## PtCu$_4$(001) surface (space group I4/m, No. 87), 5.5 Å thick film
DFT (PBEsol) results
remark: doubtful: the k-mesh, or the interpolation on it, may be too coarse
WF: 5.04 eV

## IrCo5Al6 (space group Cmmm), (010) surface, 12.1 Å film
vdW-DF-cx results
WF: 4.79 eV

## Ca2Pd6Sb3 (space group P-62m), (10-10) surface, 13.2 Å film
HSE06 hybrid DFT results
WF: 4.03 eV

## LaIrGeN, slab cut parallel to the (100) plane, film thickness ~10 Å, plane indexed on the ordered lattice, Ru replacing the outermost Ir atoms
HSE06 hybrid DFT results
WF: 3.44 eV

## NiCu$_2$Al$_2$, slab cut parallel to the (0001) plane, film thickness ~10 Å, plane indexed on the ordered lattice, Mn replacing the outermost Al atoms
DFT-LDA results
WF: 4.62 eV

## Ag$_3$Al(001) surface (space group C2/c, No. 15), 4.7 Å thick film
HSE06 hybrid DFT results
WF: 4.37 eV

## Sc$_3$Rh(100) surface (space group Pnma, No. 62), 9.8 Å thick film
DFT (PBEsol) results
WF: 3.35 eV

## Sr$_2$Pt$_2$GaAl(110) surface (space group Ibam, No. 72), 11.4 Å thick film
HSE06 hybrid DFT results
WF: 2.99 eV